First-principles data

Crystal, Space group, Functional, m_e* [m₀]
C10H4N2S2, P-1, r²SCAN+rVV10, 2.80